Calculations on a B substitutional on Si paired with a P substitutional on Si in quartz (SiO₂) in P3₂21 (charge +1, spin 1/2, about C1 symmetry, nucleus: O with 2 Si at 1.61 to 1.62 Å, 4.47 Å from the atom with the most spin) with HSE yield a principal component of A(¹⁷O) with the smallest absolute value of -0.81 MHz, an intermediate-magnitude principal value of the ¹⁷O hyperfine tensor of -1.00 MHz, an oxygen-17 hyperfine interaction tensor eigenvalue farthest from zero of -13.0 MHz and a core spin-polarisation contribution to A_iso(¹⁷O) of 3.17 MHz.